ordered Hf0.5Ti0.5B2 [P6/mmm], neutral B vacancy, 24-atom cell, chemical potentials of the pure elements; SCAN (remark: doubtful: it includes the strain energy of another functional's geometry); formation energy E_f 3.7 eV
MgSn3O4 [I4mm], neutral Sn antisite on the Mg site, 32-atom cell, chemical potentials of the pure elements; r2SCAN+rVV10 (remark: doubtful: it includes the strain energy of another functional's geometry); formation energy E_f 2.0 eV
Na2ThF6 [P-62m], neutral Na vacancy, 27-atom cell, chemical potentials of the pure elements; r²SCAN; formation energy E_f 7.2 eV
ordered Sn0.375Si0.625 [R3m], neutral Si vacancy (site 2 of 5), supercell of 32 atoms, under silicon-rich conditions; PBE; formation energy E_f 1.6 eV
ordered Hg0.5Zn0.5S [Cm], neutral S vacancy (site 4 of 6), 36-atom cell, chemical potentials of the pure elements; PBE+D3(BJ) (remark: doubtful: it includes the strain energy of another functional's geometry); formation energy E_f 1.9 eV
Bi2FeAlO6 [R3], neutral F interstitial, 30-atom cell, from the pure elements; PBE; formation energy E_f 0.2 eV
alumina (Al2O3) [R3m], neutral O vacancy (site 2 of 3), supercell of 35 atoms, under oxygen-rich conditions; PBEsol; formation energy E_f 6.7 eV
InGa3Sb4 [Amm2], neutral Sb vacancy (next to 4 Ga), 32-atom cell, from the pure elements; r²SCAN; formation energy E_f 3.4 eV
LaYSc2O6 [R3], neutral O self-interstitial, 30-atom cell, chemical potentials of the pure elements; MACE-MPA-0 (machine-learned potential); formation energy E_f 0.4 eV
SbSeI [Pnma], neutral F interstitial, 24-atom cell, from the pure elements; LDA (remark: doubtful: it includes the strain energy of another functional's geometry); formation energy E_f -1.7 eV
LaIn3 [Pm-3m], neutral In vacancy, supercell of 32 atoms, under lanthanum-rich conditions; r²SCAN; formation energy E_f 0.7 eV
Bi2Te2Se [R-3m], neutral Se antisite on the Bi site, 35-atom cell, chemical potentials of the pure elements; PBE+D3(BJ); formation energy E_f 1.6 eV